Computed values

When BaRh₂P₂ in I4/mmm is calculated with revPBE, the mean density of states in a window of roughly ±0.2 eV centred on E_F is 0.762 states/eV per atom.

When PtAu in P4/mmm (+1% biaxial strain in the (110) plane) is calculated with r²SCAN+rVV10, the mean density of states in a window of roughly ±0.2 eV centred on E_F is 0.708 states/eV per atom, the mean Fermi velocity ⟨v_F⟩ is 5.463 10⁵ m/s, the strain energy is 1.243 meV atom⁻¹ and the mean in-plane stress (negative in compression) is 1.113 GPa.

When ordered Hf₀.₅Zr₀.₂₅Ti₀.₂₅N in Cmmm (under +1.8% shear between [001] and [010]) is calculated with DFT-PBEsol, the mean density of states in a window of roughly ±0.2 eV centred on E_F is 0.352 states/eV per atom, the strain energy is 1.446 meV atom⁻¹ and the shear component of the stress tensor is 2.422 GPa.

When YGa3 in Pm-3m is calculated with DFT-r2SCAN, the mean density of states in a window of roughly ±0.2 eV centred on E_F is 0.381 states/eV per atom, the G_VRH is 43.58 GPa, the VRH-averaged elastic modulus E is 109.5 GPa, the C11 is 134.4 GPa, the C12 is 44.91 GPa and the C44 is 42.84 GPa.

We ran DFT-PBEsol on NaSb₂ in Fd3̄m (remark: doubtful) and found that its mean density of states in a window of roughly ±0.2 eV centred on E_F is 0.337 states/eV per atom.

When TaCrAlC in P3̄m1 (under 20 GPa) is calculated with DFT-r2SCAN, the mean density of states in a window of roughly ±0.2 eV centred on E_F is 0.326 states/eV per atom.

We ran DFT-PBE on Mn3Co3Pt2 in P4mm (remark: not the ground state; doubtful) and found that its mean density of states in a window of roughly ±0.2 eV centred on E_F is 0.874 states/eV per atom.

When Zr2Ti3N5 in R-3m is calculated with DFT-PBE, the mean density of states in a window of roughly ±0.2 eV centred on E_F is 0.410 states/eV per atom.

We ran DFT-PBEsol on CoNiO₂ in R3̄m (biaxial ε_∥ = -1.2%, (112̄0) plane) and found that its mean density of states in a window of roughly ±0.2 eV centred on E_F is 0.714 states/eV per atom, its mean Fermi velocity ⟨v_F⟩ is 1.233 10⁵ m/s, its spin polarization ratio near the Fermi energy is -98.69 % and its maximum local spin moment is 2.361 μB.

We ran DFT-r2SCAN on Y₂AlSi₂ in Immm (biaxial ε_∥ = +1.5%, (001) plane) and found that its mean density of states in a window of roughly ±0.2 eV centred on E_F is 0.454 states/eV per atom, its strain energy is 5.016 meV atom⁻¹ and its mean in-plane stress (negative in compression) is 2.578 GPa.

When Cu₂ClF in P4/mmm is calculated with DFT (LDA), the mean density of states in a window of roughly ±0.2 eV centred on E_F is 0.189 states/eV per atom and the mean Fermi velocity ⟨v_F⟩ is 1.905 10⁵ m/s.

When CrFeB4 in P-6m2 (-2% uniaxial strain along [1-100]) is calculated with PW91, the mean density of states in a window of roughly ±0.2 eV centred on E_F is 0.466 states/eV per atom.

When FePd₆In in P4/mmm is calculated with DFT (LDA), the mean density of states in a window of roughly ±0.2 eV centred on E_F is 0.805 states/eV per atom, the spin polarization ratio near the Fermi energy is -16.60 % and the maximum local spin moment is 3.181 μB.

When KIn2CP in P4mm is calculated with DFT-r2SCAN (remark: doubtful), the mean density of states in a window of roughly ±0.2 eV centred on E_F is 0.111 states/eV per atom.

When NbWMo₂ in Pm (biaxial ε_∥ = +3%, (001) plane) is calculated with DFT-PBE, the mean density of states in a window of roughly ±0.2 eV centred on E_F is 0.449 states/eV per atom, the strain energy is 32.40 meV atom⁻¹ and the mean in-plane stress (negative in compression) is 10.83 GPa.

When Zr₂CSi in Pmm2 is calculated with DFT-PBE (remark: doubtful), the mean density of states in a window of roughly ±0.2 eV centred on E_F is 0.343 states/eV per atom.

We ran PW91 on WTiC2 in Pmm2 and found that its mean density of states in a window of roughly ±0.2 eV centred on E_F is 0.820 states/eV per atom and its mean Fermi velocity ⟨v_F⟩ is 2.658 10⁵ m/s.

We ran DFT-PBE on NaAgO in P4/mmm (remark: doubtful) and found that its mean density of states in a window of roughly ±0.2 eV centred on E_F is 0.082 states/eV per atom.

We ran RPBE on Na6ZnGa2 in C2/m and found that its mean density of states in a window of roughly ±0.2 eV centred on E_F is 0.385 states/eV per atom.

When HFeS₂ in Cmcm (under 6 GPa) is calculated with DFT-PBEsol (remark: doubtful), the mean density of states in a window of roughly ±0.2 eV centred on E_F is 0.705 states/eV per atom.

When Nb₂VRe in P2/m (+2% axial strain along [010] at fixed cross-section) is calculated with DFT-PBEsol, the mean density of states in a window of roughly ±0.2 eV centred on E_F is 0.787 states/eV per atom, the mean Fermi velocity ⟨v_F⟩ is 4.824 10⁵ m/s, the strain energy is 6.826 meV atom⁻¹ and the uniaxial stress (tension positive) is 6.724 GPa.

We ran WC on Co5Ni in P2/m (+1.5% biaxial strain in the (001) plane) and found that its mean density of states in a window of roughly ±0.2 eV centred on E_F is 1.110 states/eV per atom, its spin polarization ratio near the Fermi energy is -72.58 % and its maximum local spin moment is 1.720 μB.

We ran DFT-PBEsol on Zr₂Rh in I4/mcm and found that its mean density of states in a window of roughly ±0.2 eV centred on E_F is 1.363 states/eV per atom.

We ran PW91 on Bi₂MoN₂O₂ in P6̄m2 (under 2.5 GPa) and found that its mean density of states in a window of roughly ±0.2 eV centred on E_F is 0.435 states/eV per atom.